Relaxed structures from a DFT study of Se on P's site at the P core of the 90° Shockley partial in InP (F-43m)

They can include metastable forms and reference structures, such as a clean host or a free molecule. Learned potentials proposed many of the starting structures, and made any amorphous part.

The defect in the dipole's cell (In288P287Se, net moment 1 μB), relaxed in r2SCAN:
576
Lattice="20.4103 -20.5032 0.021 22.9027 20.5032 -0.0398 0 0 16.707" pbc="T T T"
P 11.414 -10.674 0.018
In 21.086 -9.826 0.004
P 21.131 -7.266 0.006
P 28.3 -7.269 0.015
In 8.951 -6.367 0.013
In 23.537 -6.402 0.008
In 30.692 -6.43 0.035
P 30.793 -3.869 0.028
P 37.705 -3.935 -0.004
P 8.851 -3.812 0.012
P 23.677 -3.845 0.005
In 18.924 -2.989 0.002
In 26.073 -2.957 0.007
P 19.352 -0.455 -0.003
In 8.183 0.405 0.033
P 36.876 2.937 -0.017
P 22.069 2.988 -0.003
P 29.358 2.979 -0.008
In 17.376 3.895 0
In 24.487 3.863 -0.001
P 31.878 6.343 0.03
P 17.443 6.439 0.007
P 24.599 6.419 -0.001
In 34.298 7.244 -0.015
In 19.834 7.279 -0.002
In 27.019 7.268 0.003
P 12.651 9.787 -0.008
P 19.844 9.83 0.001
P 27.053 9.829 -0.007
In 15.046 10.622 0.03
In 22.239 10.692 -0.011
In 29.474 10.683 0.003
P 22.186 13.25 -0.021
P 29.441 13.246 -0.019
In 17.398 14.021 -0.008
In 24.59 14.105 -0.026
P 3.534 -0.44 0.062
In 31.844 3.755 0.1
P 15.01 13.171 0.081
In 14.539 0.592 0.199
In 33.192 -3.065 0.266
P 33.925 -0.6 0.854
In 12.05 0.595 1.465
P 35.993 -0.629 1.721
P 12.751 -3.72 1.929
In 12.671 -6.298 2.029
P 30.004 -0.479 2.017
In 25.311 0.456 2.05
In 40.865 0.451 2.032
P 11.422 3.039 2.015
In 6.752 3.895 2.031
In 9.063 7.278 2.032
P 20.846 16.639 2.049
In 23.232 17.51 2.043
P 22.853 20.057 2.041
P 17.625 -17.506 2.08
In 20.035 -16.647 2.089
P 19.911 -14.093 2.09
P 27.08 -14.06 2.068
In 15.025 -13.268 2.093
In 22.318 -13.241 2.091
P 15.033 -10.689 2.091
P 22.284 -10.684 2.09
P 29.448 -10.682 2.081
In 31.857 -9.902 2.091
In 10.214 -9.764 2.111
In 17.46 -9.827 2.094
In 24.682 -9.821 2.093
P 31.847 -7.363 2.094
P 17.513 -7.26 2.101
P 24.718 -7.266 2.092
P 10.231 -7.178 2.099
In 19.938 -6.407 2.097
In 27.115 -6.415 2.097
P 27.226 -3.86 2.083
P 5.224 -3.815 2.101
P 20.089 -3.848 2.105
In 36.514 -3.136 2.089
In 22.51 -2.969 2.094
In 29.619 -3.018 2.105
In 7.647 -2.914 2.138
In 15.277 -2.93 2.062
P 15.899 -0.444 2.12
P 22.888 -0.427 2.092
In 4.784 0.431 2.127
In 18.271 0.422 2.114
P 4.389 2.977 2.068
P 18.505 2.978 2.088
P 25.693 2.997 2.085
In 35.536 3.718 2.067
In 28.148 3.839 2.092
In 13.785 3.938 2.05
In 20.897 3.85 2.091
P 35.503 6.316 2.062
P 21.006 6.408 2.089
P 28.235 6.404 2.092
P 13.84 6.473 2.085
In 30.674 7.235 2.122
In 16.246 7.257 2.095
In 23.406 7.279 2.088
P 16.248 9.803 2.113
P 23.438 9.839 2.081
P 30.706 9.818 2.091
In 18.639 10.657 2.091
In 25.848 10.7 2.08
P 18.591 13.209 2.088
P 25.813 13.261 2.067
In 20.976 14.084 2.07
In 28.23 14.128 2.072
In 34.228 -6.538 2.212
P 33.025 2.878 2.237
P 7.237 -0.376 2.252
P 34.166 -4 2.384
In 32.325 0.41 2.605
P 12.314 -0.419 3.856
P 39.576 -0.437 4.04
In 37.098 0.43 3.958
In 11.643 -2.885 4.088
In 1.141 0.435 4.147
In 28.821 0.43 4.065
P 14.92 2.97 4.123
P 36.85 2.971 4.133
P 7.872 3.106 4.142
In 39.288 3.84 4.12
In 10.263 3.937 4.113
P 10.255 6.48 4.122
P 24.442 16.648 4.136
In 19.644 17.527 4.12
P 21.227 -17.518 4.176
In 23.627 -16.661 4.181
P 16.275 -14.104 4.174
P 23.505 -14.106 4.179
In 25.899 -13.253 4.174
In 18.695 -13.247 4.176
P 11.419 -10.68 4.191
P 18.675 -10.687 4.177
P 25.852 -10.7 4.177
In 28.247 -9.874 4.173
In 13.832 -9.768 4.17
In 21.088 -9.832 4.178
P 21.138 -7.273 4.179
P 28.248 -7.332 4.18
P 13.859 -7.184 4.151
In 30.659 -6.594 4.187
In 16.308 -6.367 4.185
In 23.541 -6.402 4.177
In 9.031 -6.237 4.191
P 30.641 -4.072 4.164
P 37.71 -3.906 4.185
P 16.426 -3.804 4.195
P 23.685 -3.846 4.176
P 9.065 -3.631 4.197
In 3.943 -2.99 4.18
In 18.892 -2.968 4.188
In 26.088 -2.979 4.169
P 3.542 -0.447 4.172
P 26.432 -0.434 4.156
In 14.71 0.397 4.197
In 21.756 0.44 4.209
P 22.079 2.989 4.18
P 29.349 2.951 4.196
In 17.31 3.824 4.168
In 24.495 3.865 4.172
P 17.409 6.383 4.181
P 24.612 6.426 4.174
P 31.876 6.35 4.235
In 19.804 7.245 4.175
In 34.306 7.236 4.157
In 12.652 7.285 4.171
In 27.031 7.29 4.175
P 12.642 9.826 4.176
P 19.831 9.801 4.175
P 27.079 9.857 4.166
In 15.052 10.609 4.206
In 22.226 10.675 4.17
In 29.503 10.733 4.17
P 22.178 13.233 4.158
P 29.51 13.315 4.154
In 17.398 14.042 4.178
In 24.58 14.093 4.153
P 19.336 -0.436 4.252
In 31.845 3.77 4.32
P 15.03 13.149 4.25
In 8.358 0.587 4.381
In 32.928 -3.121 4.463
P 32.249 -0.635 5.098
In 10.842 0.588 5.654
P 30.186 -0.625 5.969
P 36.147 -0.501 6.1
In 40.825 0.434 6.134
In 29.585 -3.116 6.23
P 11.428 3.038 6.178
In 13.818 3.854 6.226
P 13.833 6.412 6.241
P 35.557 6.405 6.247
In 9.064 7.273 6.223
P 25.804 13.245 6.241
In 20.976 14.093 6.241
In 28.219 14.105 6.237
P 20.839 16.652 6.212
In 23.227 17.524 6.219
P 22.854 20.073 6.187
P 17.6 -17.517 6.252
In 20.018 -16.661 6.262
P 19.901 -14.103 6.267
P 27.08 -14.066 6.276
In 22.309 -13.251 6.268
In 15.071 -13.221 6.264
P 15.053 -10.655 6.254
P 22.276 -10.692 6.269
P 29.449 -10.681 6.263
In 31.853 -9.881 6.289
In 10.217 -9.766 6.278
In 17.479 -9.814 6.264
In 24.674 -9.829 6.262
P 17.53 -7.255 6.259
P 24.706 -7.274 6.268
P 31.847 -7.339 6.298
P 10.231 -7.18 6.276
In 19.953 -6.403 6.266
In 27.105 -6.445 6.265
In 12.671 -6.3 6.263
P 27.193 -3.892 6.271
P 5.203 -3.845 6.26
P 20.107 -3.849 6.263
P 12.739 -3.717 6.27
In 22.528 -2.973 6.267
In 36.515 -3.048 6.253
In 7.614 -2.921 6.263
In 15.244 -2.914 6.306
P 6.991 -0.434 6.314
P 22.947 -0.436 6.279
In 4.625 0.425 6.295
In 18.104 0.431 6.325
In 25.353 0.463 6.271
P 4.379 2.983 6.256
P 18.479 2.975 6.263
P 25.686 3.007 6.268
In 20.884 3.841 6.262
In 35.639 3.845 6.265
In 6.753 3.886 6.258
In 28.126 3.859 6.256
P 20.998 6.402 6.264
P 28.231 6.418 6.267
In 16.231 7.236 6.269
In 23.401 7.27 6.26
In 30.663 7.268 6.3
P 16.246 9.785 6.288
P 23.434 9.83 6.257
P 30.701 9.841 6.266
In 18.638 10.643 6.261
In 25.845 10.686 6.254
P 18.598 13.194 6.254
In 34.241 -6.536 6.352
P 34.199 -3.994 6.449
P 15.646 -0.377 6.425
P 33.22 2.941 6.411
In 33.864 0.465 6.758
P 10.571 -0.436 8.03
In 37.371 0.404 8.144
In 29.133 0.441 8.226
In 25.891 -13.203 8.348
In 28.274 -9.825 8.347
P 13.895 -7.229 8.328
P 37.704 -3.937 8.326
P 16.485 -3.842 8.35
In 11.269 -2.904 8.261
P 39.755 -0.454 8.266
P 26.645 -0.429 8.283
In 21.764 0.442 8.347
P 36.879 2.935 8.332
P 7.929 2.982 8.323
P 29.392 2.982 8.321
P 14.998 3.106 8.339
In 10.289 3.892 8.277
In 39.291 3.853 8.315
P 10.251 6.441 8.305
In 12.654 7.243 8.329
In 34.307 7.253 8.34
P 12.649 9.788 8.339
P 27.054 9.828 8.348
In 22.238 10.695 8.344
P 29.441 13.247 8.336
P 22.185 13.252 8.333
In 17.4 14.019 8.337
In 24.59 14.107 8.329
P 24.456 16.663 8.309
In 19.648 17.494 8.308
P 21.215 -17.521 8.353
In 23.612 -16.658 8.36
P 16.28 -14.091 8.356
P 23.508 -14.098 8.357
In 18.7 -13.237 8.358
P 11.417 -10.667 8.371
P 18.675 -10.676 8.358
P 25.87 -10.652 8.352
In 13.843 -9.799 8.35
In 21.089 -9.822 8.357
P 21.139 -7.261 8.361
P 28.301 -7.267 8.354
In 8.951 -6.367 8.367
In 16.335 -6.395 8.352
In 23.546 -6.397 8.358
In 30.696 -6.436 8.368
P 30.8 -3.869 8.35
P 8.851 -3.812 8.367
P 23.697 -3.836 8.361
In 3.966 -2.978 8.355
In 18.93 -2.985 8.358
In 26.1 -2.953 8.351
P 19.361 -0.452 8.354
P 3.533 -0.44 8.417
In 1.11 0.428 8.35
In 8.182 0.405 8.388
P 22.07 2.99 8.353
In 17.373 3.899 8.355
In 24.487 3.867 8.354
P 17.44 6.442 8.36
P 24.599 6.422 8.354
P 31.883 6.363 8.383
In 19.831 7.282 8.353
In 27.02 7.267 8.359
P 19.842 9.833 8.355
In 15.049 10.609 8.376
In 29.473 10.684 8.358
P 15.017 13.156 8.417
In 31.872 3.783 8.451
In 33.205 -3.076 8.595
In 14.535 0.594 8.556
P 33.965 -0.619 9.168
In 12.048 0.596 9.821
P 36.017 -0.641 10.061
P 12.752 -3.719 10.282
In 29.577 -2.944 10.339
P 17.622 -17.506 10.435
In 20.033 -16.647 10.443
P 19.912 -14.093 10.444
P 27.079 -14.058 10.421
In 15.031 -13.263 10.447
In 22.318 -13.24 10.444
P 15.038 -10.684 10.444
P 22.286 -10.681 10.443
P 29.445 -10.678 10.435
In 31.858 -9.911 10.441
In 17.464 -9.822 10.448
In 24.684 -9.818 10.444
P 31.853 -7.361 10.436
P 24.725 -7.26 10.446
In 27.123 -6.418 10.433
In 12.672 -6.297 10.382
In 36.534 -3.149 10.427
In 22.526 -2.962 10.446
In 15.277 -2.929 10.414
P 30.083 -0.45 10.406
P 22.951 -0.424 10.426
In 25.396 0.45 10.372
In 40.852 0.449 10.382
P 4.389 2.978 10.422
P 11.42 3.04 10.369
P 18.505 2.981 10.441
P 25.71 2.996 10.428
In 35.545 3.727 10.419
In 28.168 3.821 10.443
In 6.752 3.896 10.385
In 13.783 3.94 10.405
In 20.897 3.854 10.445
P 35.511 6.323 10.415
P 21.004 6.411 10.443
P 28.244 6.39 10.439
P 13.839 6.475 10.438
In 9.062 7.279 10.386
In 16.245 7.257 10.449
In 23.405 7.281 10.443
P 23.437 9.84 10.436
P 30.707 9.819 10.445
In 18.638 10.658 10.445
In 25.848 10.7 10.434
P 18.589 13.211 10.439
P 25.812 13.261 10.421
In 20.975 14.086 10.423
In 28.229 14.128 10.427
P 20.839 16.641 10.402
In 23.226 17.512 10.396
P 22.843 20.058 10.393
In 10.215 -9.763 10.466
P 17.52 -7.256 10.455
P 10.232 -7.177 10.454
In 19.946 -6.402 10.451
P 27.23 -3.856 10.452
P 5.223 -3.816 10.456
P 20.103 -3.842 10.458
In 7.646 -2.914 10.493
P 15.899 -0.442 10.473
In 4.783 0.431 10.482
In 18.271 0.425 10.466
In 30.679 7.237 10.481
P 16.247 9.803 10.466
In 34.251 -6.579 10.557
P 7.236 -0.375 10.606
P 33.043 2.895 10.578
P 34.189 -4.047 10.69
In 32.467 0.404 10.962
P 12.314 -0.42 12.21
In 37.084 0.42 12.323
In 11.642 -2.885 12.442
P 39.568 -0.438 12.395
P 21.226 -17.518 12.53
In 23.626 -16.659 12.535
P 16.274 -14.107 12.529
P 23.505 -14.104 12.533
In 25.9 -13.251 12.528
In 18.694 -13.248 12.531
P 11.421 -10.681 12.544
P 18.677 -10.687 12.531
P 25.851 -10.695 12.532
In 28.246 -9.875 12.528
In 13.833 -9.768 12.523
In 21.09 -9.83 12.532
P 21.144 -7.27 12.533
P 28.235 -7.32 12.538
P 13.86 -7.184 12.504
In 16.31 -6.365 12.538
In 23.547 -6.397 12.533
In 9.031 -6.237 12.545
Se 30.679 -4.028 12.541
P 37.702 -3.907 12.544
P 16.429 -3.802 12.546
P 23.696 -3.842 12.532
In 3.939 -2.989 12.534
In 18.895 -2.965 12.536
In 26.093 -2.957 12.54
P 3.537 -0.447 12.525
P 26.465 -0.423 12.51
In 1.134 0.434 12.499
In 14.71 0.398 12.55
In 21.779 0.438 12.537
In 28.876 0.415 12.498
P 14.92 2.971 12.477
P 22.086 2.988 12.526
P 36.843 2.964 12.49
P 7.872 3.107 12.496
In 17.309 3.827 12.521
In 39.282 3.835 12.476
In 10.262 3.939 12.468
In 24.505 3.857 12.521
P 17.408 6.386 12.536
P 24.616 6.42 12.522
P 10.254 6.482 12.476
In 19.803 7.247 12.53
In 34.308 7.234 12.511
In 12.652 7.285 12.525
In 27.036 7.281 12.522
P 12.641 9.828 12.53
P 19.829 9.804 12.529
P 27.08 9.851 12.517
In 22.224 10.677 12.524
In 29.503 10.731 12.525
P 22.175 13.234 12.512
P 29.51 13.313 12.508
In 17.404 14.043 12.533
In 24.578 14.094 12.507
P 24.438 16.649 12.489
In 19.638 17.527 12.476
In 30.665 -6.711 12.552
P 9.065 -3.631 12.551
P 19.352 -0.434 12.593
P 29.359 2.951 12.552
P 31.881 6.344 12.589
In 15.056 10.601 12.565
P 15.038 13.141 12.611
In 8.359 0.588 12.735
In 31.854 3.76 12.674
In 33.153 -2.999 12.764
P 32.358 -0.646 13.329
In 10.842 0.588 14.008
P 30.192 -0.519 14.469
P 36.178 -0.506 14.49
In 40.817 0.432 14.491
P 11.428 3.038 14.531
P 22.849 20.074 14.541
P 17.597 -17.518 14.608
In 20.016 -16.662 14.615
P 19.901 -14.103 14.621
P 27.08 -14.064 14.63
In 15.067 -13.226 14.617
In 22.31 -13.25 14.622
P 15.05 -10.659 14.607
P 22.278 -10.69 14.623
P 29.449 -10.677 14.619
In 31.857 -9.888 14.65
In 10.216 -9.769 14.631
In 17.476 -9.816 14.617
In 24.676 -9.824 14.619
P 17.528 -7.257 14.611
P 24.712 -7.267 14.625
P 10.231 -7.181 14.629
In 19.951 -6.405 14.618
In 27.112 -6.434 14.643
In 12.67 -6.301 14.616
P 20.101 -3.851 14.613
P 27.211 -3.88 14.628
P 5.202 -3.846 14.612
P 12.739 -3.717 14.623
In 36.524 -3.054 14.631
In 22.521 -2.974 14.618
In 7.613 -2.922 14.616
P 22.934 -0.437 14.622
In 4.624 0.425 14.647
In 25.337 0.462 14.618
P 4.38 2.983 14.609
P 18.482 2.974 14.614
P 25.689 3.004 14.619
In 20.888 3.838 14.61
In 35.624 3.834 14.622
In 6.753 3.887 14.611
In 13.819 3.854 14.579
In 28.133 3.858 14.617
P 13.834 6.413 14.595
P 21 6.399 14.615
P 28.231 6.418 14.619
P 35.553 6.397 14.601
In 16.231 7.238 14.627
In 9.064 7.275 14.577
In 23.404 7.265 14.609
P 23.435 9.826 14.608
P 30.702 9.836 14.619
In 18.637 10.645 14.617
In 25.846 10.683 14.604
P 18.596 13.197 14.613
P 25.804 13.242 14.592
In 20.975 14.094 14.597
In 28.219 14.104 14.59
P 20.834 16.653 14.569
In 23.223 17.524 14.573
P 31.857 -7.337 14.674
In 34.255 -6.531 14.709
In 15.245 -2.914 14.657
In 29.544 -2.944 14.732
P 6.991 -0.434 14.667
In 18.111 0.429 14.667
In 30.665 7.26 14.654
P 16.245 9.788 14.651
P 34.197 -3.994 14.823
P 15.652 -0.377 14.774
P 33.21 2.917 14.771
In 33.866 0.43 15.08
P 10.572 -0.436 16.383
In 37.378 0.409 16.528
In 11.269 -2.905 16.613
P 39.76 -0.454 16.633
In 28.982 0.44 16.579
In 10.29 3.892 16.631
P 21.216 -17.521 16.705
In 23.613 -16.659 16.713
P 16.277 -14.091 16.71
P 23.508 -14.099 16.71
In 18.698 -13.239 16.712
In 25.891 -13.203 16.702
P 18.672 -10.678 16.711
P 25.87 -10.652 16.707
In 13.839 -9.804 16.703
In 28.274 -9.825 16.706
P 13.892 -7.233 16.68
In 16.331 -6.398 16.704
P 16.48 -3.845 16.702
In 3.966 -2.978 16.708
P 26.517 -0.429 16.686
In 1.111 0.427 16.702
In 21.753 0.441 16.693
P 7.93 2.982 16.676
P 14.999 3.105 16.692
In 39.289 3.854 16.67
P 10.252 6.441 16.657
In 12.655 7.243 16.683
P 24.457 16.661 16.66
In 19.648 17.495 16.669
